Calculated properties

optB88-vdW//rev-vdW-DF2 gives the reaction Si2Cl6* → 2 SiCl3* on Si-terminated PtSi(011) (axes b < a < c) precovered with 3.8 PF3 per nm² (1.58 nm² cell) (remark: the same calculation in rev-vdW-DF2 missed its lab check on clean surfaces' barriers; the layer has a lower arrangement that the search missed; the surface itself rearranges; only an estimate, as no saddle converged) an activation energy from the adsorbed reactant of 0.93 eV and a transition-state energy relative to the gas-phase reactant of 0.22 eV.
r2SCAN+rVV10//rev-vdW-DF2 predicts that the transfer of SiI from adsorbed cyclo[CH(SiI)CHCHCHCH] to the Si-terminated HfSi(210) surface (axes b < c < a) to leave adsorbed cyclopentadienyl (remark: the same calculation in rev-vdW-DF2 missed its lab check; the saddle has no imaginary mode on a rigid slab) has an activation energy from the adsorbed reactant of 0.57 eV.
r2SCAN+rVV10//rev-vdW-DF2 gives the reaction CO* → C* + O* on Si-terminated NiSi2(111) precovered with 7.8 CO per nm² (1.15 nm² cell) (remark: the same calculation in rev-vdW-DF2 missed its lab check on clean surfaces' barriers; the surface itself rearranges; an adsorbed state may be short-lived; the layer has a lower arrangement that the search missed; the layer is metastable) an activation energy from the adsorbed reactant of 1.53 eV.
rev-vdW-DF2 gives the elementary step CH3CHCH* + * → CH2CHCH* + H* on Mo5Si3(110) with Si termination (remark: this method missed its lab check; a much lower path may exist) an activation energy from the adsorbed reactant of 1.15 eV.
rev-vdW-DF2 predicts that the reaction Co(iPr-dad)2* → Co(CH3CH(CH3)NCHCNCH(CH3)CH3)(iPr-dad)* + H* on Si-terminated CoSi2(111) precovered with 6.1 Co per nm² (1.49 nm² cell, iPr-dad: 1,4-diisopropyl-1,4-diazabutadiene) (remark: this method missed its lab check on clean surfaces' barriers) has an activation energy from the adsorbed reactant of 0.06 eV and a transition-state energy relative to the gas-phase reactant of -3.44 eV.
RPBE//rev-vdW-DF2 predicts that the reaction Al(Cp)* → Al* + (Cp)* on Al/Ru-terminated RuAl(110) (remark: an adsorbate's ring lies on the surface, and has nearly left its metal) has an activation energy from the adsorbed reactant of 0.28 eV.
r2SCAN+rVV10//rev-vdW-DF2 gives dissociation of adsorbed Al(C2H5)3I into adsorbed Al(C2H5)2I and C2H5 on Al/Cu-terminated η2-CuAl(001) (axis setting b < c < a) (remark: the same calculation in rev-vdW-DF2 missed its lab check) an activation energy from the adsorbed reactant of 0.51 eV.
optB88-vdW//rev-vdW-DF2 gives the conversion of adsorbed Hf(NH3)I2 to adsorbed Hf(NH2)(HI)I on the Hf/N-terminated HfN(100) surface (remark: the same calculation in rev-vdW-DF2 missed its lab check; only an estimate, as no saddle converged) an activation energy from the adsorbed reactant of 1.54 eV.